Calculated properties

[r2SCAN] Ca4PdSn8 (Pmm2): states at the Fermi level per eV per atom of its element (Ca 3d) = 0.41, states at the Fermi level per eV per atom of its element (Pd 4d) = 0.20, states at the Fermi level per eV per atom of its element (Sn 5s) = 0.061, states at the Fermi level per eV per atom of its element (Sn 5p) = 0.49
[HSE06] KNa(O2)3 (P-1): calculated least direct gap = 1.42 eV